{"compound": "amorphous SiO2 with a methylated surface, used as a model of SiOCH, having 2.8 Si-CH3 and 1.4 OH per square nanometer", "system": "tris(dimethylamino)silane adsorbed, 1.45 nm² surface unit cell", "method": "optB88-vdW//r²SCAN+rVV10", "remark": "not checked against measurements; one patch of a glass that a learned potential made; the slab may have a lower form", "adsorption energy for molecular (undissociated) adsorption, negative if favourable [eV]": -1.06}